Simulation summary

formula	theory	remark	result
film of hexagonal Ta₂GaC(0001) on cubic CdS(111)A	r2SCAN+rVV10	-	shortest nearest-neighbour distance across the interface 2.47 Å; interface dipole potential 0.91 eV
La3Se4 on SiGe(001)	r2SCAN with HSE06 band edges	this method failed its lab check	φBn 0.38 eV; φBp 0.66 eV
F-43m GaSb(110) on I-42d ZnSnSb2(110)	r2SCAN+rVV10 with HSE06 band edges	not checked against measurements	valence band discontinuity ΔEv (positive if higher in GaSb) -0.06 eV; conduction band discontinuity ΔEc (positive if higher in GaSb) 0.19 eV
film of tetragonal TaTe₄(100) on monoclinic V₂O₅(001)	r2SCAN+rVV10	this method failed a lab check: work of separation	separation work 0.50 J m-2
Mg3Ni on amorphous Al2O3	DFT-r2SCAN	a learned potential made the glass; this method failed a lab check: effective work function on HfO₂	effective work function (EWF) 3.332 eV
Na(110)–4H-structured SiC(10−10) interface	r2SCAN+rVV10	this method failed its lab check	ideal work of separation (W_sep) 1.41 J m-2; work of adhesion Wad (at most 2γ_metal) 0.53 J m-2; wetting angle θ 0 deg
Hg₀.₁₂₅Zn₀.₆₈₇₅Cd₀.₁₈₇₅S/Ge heterojunction, strained to Ge (110)	HSE06+SOC	this method failed a lab check: barrier for electrons	conduction band discontinuity ΔEc (positive if higher in Ge) 0.357 eV
Re(0001) on LaAlO3(10−10) (rhombohedral perovskite structure)	r2SCAN+rVV10 with HSE06 band edges	-	φBn 1.84 eV
R-3m RbSmSe2(10-14) on P3121 Te(10-10)	r2SCAN+rVV10	-	separation work 0.37 J m-2; shortest nearest-neighbour distance across the interface 3.04 Å; interface dipole potential -0.71 eV
bilayer with MoTeSe on top of WSeS	HSE06 with r2SCAN's spin-orbit shift	-	computed band gap Eg of WSeS 1.904 eV; computed band gap Eg of MoTeSe 1.592 eV
film of X₁-La₂SiO₅(100) on triclinic Bi₄O₇(010)	r2SCAN+rVV10	-	separation work 1.02 J m-2; shortest nearest-neighbour distance across the interface 2.08 Å; interface dipole potential 0.63 eV
Fm-3m TmN(100) on P63/mmc MoSe2(0001)	r2SCAN+rVV10	-	separation work 0.58 J m-2; shortest nearest-neighbour distance across the interface 3.14 Å; interface dipole potential -0.68 eV